Calculated properties

## Pd, +2.4% strain along the [001] axis, no transverse cell relaxation
DFT (LDA) results
density of states within about 0.2 eV of the Fermi level: 2.183 states/eV per atom
mean Fermi velocity: 2.930 10⁵ m/s
Drude plasma energy (mean over directions): 7.305 eV
Drude plasma energy (in the basal plane): 7.297 eV
Drude plasma energy (along c): 7.320 eV
resistivity times mean free path, ρλ (mean over directions): 4.097 10⁻¹⁶ Ω m²
observed: unstrained Pd (Fm-3m): plasma energy = 5.5 eV

## Nb<sub>4</sub>Si<sub>2</sub>CN (#164)
DFT (r2SCAN) results
density of states within about 0.2 eV of the Fermi level: 0.364 states/eV per atom
shear modulus (Hill average): 101.3 GPa
Young's modulus (Hill average): 263.1 GPa
elastic constant C11: 290.2 GPa
elastic constant C12: 158.5 GPa
elastic constant C13: 184.5 GPa

## NbC (P-6m2)
DFT-PBEsol results
density of states within about 0.2 eV of the Fermi level: 0.812 states/eV per atom
mean Fermi velocity: 3.683 10⁵ m/s
shear modulus (Hill average): 105.7 GPa
Young's modulus (Hill average): 282.4 GPa
elastic constant C11: 478.2 GPa
elastic constant C12: 178.9 GPa
observed: NbC (B1, Fm-3m): shear modulus = 188 GPa (300 K); NbC (Fm-3m): Young's modulus = 580 GPa

## Ga<sub>2</sub>Se<sub>3</sub> (#167)
DFT-PBEsol results
remark: doubtful
density of states within about 0.2 eV of the Fermi level: 0.021 states/eV per atom

## CuRuMo<sub>2</sub> (#99)
DFT-PBE results
density of states within about 0.2 eV of the Fermi level: 1.028 states/eV per atom
mean Fermi velocity: 2.508 10⁵ m/s

## W<sub>2</sub>Ta (#139)
DFT-PBEsol results
density of states within about 0.2 eV of the Fermi level: 0.394 states/eV per atom
mean Fermi velocity: 8.074 10⁵ m/s
shear modulus (Hill average): 129.4 GPa
Young's modulus (Hill average): 337.1 GPa
elastic constant C11: 480.8 GPa
elastic constant C12: 189.7 GPa

## AuCuIn2 (P-3m1)
DFT-PBEsol results
density of states within about 0.2 eV of the Fermi level: 0.431 states/eV per atom
mean Fermi velocity: 9.931 10⁵ m/s
shear modulus (Hill average): 18.27 GPa
Young's modulus (Hill average): 51.26 GPa
elastic constant C11: 97.27 GPa
elastic constant C12: 83.16 GPa

## AlB2-type NbB<sub>2</sub>, under uniaxial strain of +1% in the [0001] direction
DFT-PBEsol results
density of states within about 0.2 eV of the Fermi level: 0.339 states/eV per atom
mean Fermi velocity: 8.270 10⁵ m/s
Drude plasma energy (mean over directions): 8.560 eV
Drude plasma energy (in the basal plane): 8.512 eV
Drude plasma energy (along c): 8.655 eV
resistivity times mean free path, ρλ (mean over directions): 5.977 10⁻¹⁶ Ω m²